We ran GW (G0W0@PBE) on GaInO3 (space group P6_3/mmc) and found that its calculated smallest direct gap is 2.727 eV. Experimentally, GaInO3 (β-Ga2O3 type, C2/m) has a band gap of 3.3 eV (approximate).
We ran PET-OMat-S+D3(BJ) (machine-learned potential) on Sr6Ru2ZnO12 (space group C2/m) and found that its volume is 14.0 Å³ per atom.
We ran SCAN on TiRh (space group P-6m2) (lattice fixed to that of TiCo) and found that its density of states within about 0.2 eV of the Fermi level is 0.991 states/eV per atom and its mean Fermi velocity is 3.235 10⁵ m/s.
When Sr2Fe2OS2F2 (space group I4/mmm) (spins alternating (101) planes) is calculated with PBEsol (remark: doubtful: it includes the strain energy of another functional's geometry), the energy relative to the ferromagnetic start is 42.66 meV per Fe atom.